DFT results

FeCoNi10 (C2/m); PBEsol+DMFT; largest long-lived d-shell local moment in the paramagnetic state: 2.618 Bohr magnetons; instantaneous d-shell moment (maximum over sites): 2.825 Bohr magnetons
BaIrRh2In4(10-10) surface (R-3m), slab thickness = 3.9 Å; DFT-LDA; work function: 3.77 eV
ScZrP2 (R-3m), Hf-for-Zr substitution, 1-in-7 replacement; DFT (PBEsol); energy of substitution: 0.20 eV
La2Pt6PdB (R-3m), Ba substituting for La, 1 in 8; HSE06 hybrid DFT (remark: doubtful: it includes the strain energy of another functional's geometry); energy of substitution: 1.51 eV
MoP (P3m1), Br substituting for P, 1 in 18; r2SCAN meta-GGA; length of lattice vector a: 3.249 Å; lattice parameter c: 3.191 Å; avg. dopant–NN distance (6 neighbors): 2.541 Å; ΔV_atom/V_atom: 1.142 %
Ca4MgAu (F-43m), Li-for-Mg substitution, 1-in-4 replacement; HSE06 hybrid DFT; energy of substitution: 0.19 eV
In5As2Sb3 (Cm); DFT (PBEsol); θ_D^el: 208.6 K
La4AuAg2Ga (R-3m); DFT (PBEsol); formation energy from the elements: -0.45 eV/atom
W4S6TeSe (Pm); rev-vdW-DF2; modulus of rigidity (Hill average): 38.29 GPa; aggregate Young's modulus Y (VRH): 93.26 GPa; highest zone-center phonon frequency of the computed cell: 419.0 1/cm; formation energy referenced to the R3m phases of W2S3Te and W2S3Se: -3.340 meV per atom; polycrystalline Poisson's ratio ν (Hill average): 0.218; harmonic mean of the directional hole effective masses: 0.813 m_e
InGaAl5P7 (R3m), neutral P-site vacancy (site 5 of 7), calculated in a cell of 42 atoms; EV93; net spin magnetisation per cell: 1.002 Bohr magnetons; largest single-site spin moment (m_max): 0.059 Bohr magnetons
Pt3Al2(0001) surface (P6_3/mmc), slab thickness = 6.5 Å; DFT (PBEsol); γ_surf: 1.24 J m-2
Mg12Ag2AlGa (Cmmm); DFT-LDA; near-Fermi-level density of states (DOS, window half-width ≈ 0.4 eV): 0.385 states/eV per atom
NiWP2 (P63/mmc), (10-10) surface, 5.7 Å film; DFT-LDA; near-Fermi-level density of states (DOS, window half-width ≈ 0.2 eV): 0.686 states/eV per atom
KPtO6I(11-20) surface (P312), slab thickness = 10.4 Å; HSE06 hybrid DFT; avg. NN distance r_NN: 1.943 Å; geometric slab thickness excluding atomic radii: 10.26 Å; shortest interatomic distance d_min: 1.753 Å
Ir2Cu3Al5 (C2/m), neutral antisite Al on the Ir sublattice, 30-atom supercell, referenced to the pure elements; SevenNet-0 (machine-learned potential); E_f: 1.55 eV
Cu3AgAl3 (P1); r²SCAN+SOC; near-Fermi-level density of states (DOS, window half-width ≈ 0.4 eV): 0.263 states/eV per atom; formation energy referenced to the R3 phases of Ag4Al3 and Cu4Al3: 27.69 meV per atom
CoPt7Ni6 (C2/m), Cu-for-Pt substitution (site 1 of 4), 1-in-21 replacement; PET-OMat-S (machine-learned potential); energy of substitution: 0.15 eV
Sr2Ag3AlSn4 (P-4m2); HISS; near-Fermi-level density of states (DOS, window half-width ≈ 0.4 eV): 0.210 states/eV per atom
Ba3Ge4 (Immm), (100) surface, 10.6 Å film; r2SCAN meta-GGA; work function: 2.51 eV
AgAu3C4N4S4 (P1); r2SCAN meta-GGA; crystal density: 5.012 g/cm³; avg. NN distance r_NN: 1.499 Å; length of lattice vector a: 6.074 Å; cell parameter along the b axis: 6.183 Å; lattice parameter c: 8.319 Å; avg. NN distance (Ag): 2.084 Å
BaIr2Sn2(1 0 1) surface (I4/mmm), slab thickness = 8.3 Å; TM; near-Fermi-level density of states (DOS, window half-width ≈ 0.2 eV): 0.416 states/eV per atom
alpha-VIr (Cmmm), (100) surface, 11.5 Å film; r²SCAN+SOC; near-Fermi-level density of states (DOS, window half-width ≈ 0.2 eV): 0.957 states/eV per atom
In5AlN4As2 (P3m1), Sn-for-In substitution (site 1 of 5), 1-in-15 replacement; HISS; near-Fermi-level density of states (DOS, window half-width ≈ 0.4 eV): 0.089 states/eV per atom
RhZn15 (P312), neutral H interstitial, 48-atom supercell, Rh-rich conditions; HSE06 hybrid DFT (remark: doubtful: it includes the strain energy of another functional's geometry); E_f: 0.78 eV
V6MnIn (Pm-3), Ti-for-Mn substitution, 1-in-4 replacement; HSE06 hybrid DFT; near-Fermi-level density of states (DOS, window half-width ≈ 0.4 eV): 0.767 states/eV per atom
Ga2AlP2Sb (Imm2), (100) surface, 8.0 Å film; HSE06 hybrid DFT; avg. NN distance r_NN: 2.392 Å; geometric slab thickness excluding atomic radii: 6.955 Å; shortest interatomic distance d_min: 2.327 Å
MgLi3 (Pm-3m), Hg-for-Li substitution, 1-in-24 replacement; DFT-LDA (remark: doubtful); energy of substitution: -1.22 eV
BaMg2Sb2 (I4/mmm), Ca-for-Mg substitution, 1-in-18 replacement; HSE06 hybrid DFT; calculated largest energy gap near the Fermi level: 0.842 eV; calculated gap between the highest occupied and lowest unoccupied levels: 0.842 eV
scheelite-type LuVO4 (I41/a), (101) surface, 9.0 Å film; DFT (PBEsol); electron affinity (EA): 3.31 eV
CaCu2In (Pmma); PET-OMat-S (machine-learned potential); modulus of rigidity (Hill average): 29.76 GPa; aggregate Young's modulus Y (VRH): 75.91 GPa; polycrystalline Poisson's ratio ν (Hill average): 0.276; longitudinal wave velocity of the polycrystalline aggregate: 4.005 km s⁻¹; isotropic aggregate V_S: 2.229 km s⁻¹; θ_D^el: 274.3 K
Ir6InAl (P4/mmm); r2SCAN meta-GGA; length of lattice vector a: 3.896 Å; lattice parameter c: 7.775 Å
Cu2HgSiS4 (Pmn2_1), Sn-for-Si substitution, 1-in-4 replacement; DSH; calculated largest energy gap near the Fermi level: 2.014 eV; calculated gap between the highest occupied and lowest unoccupied levels: 2.014 eV